Calculated properties

According to TASK, N on O's site near the interface of amorphous Al2O3 on amorphous InGa3Zn2O8 (1.8 Å into the amorphous Al2O3 from interface 1, at a site bonded to 2 Al + 1 Ga) (remark: one site in one model; one charge is only metastable; the glass itself may hold the carrier; includes a wider rearrangement of the stack; not converged with the cell's size; the same calculation in HSE06 missed its lab check) has an ε(+3/+2) − E_VBM, a-InGa₃Zn₂O₈ of 0.04 eV.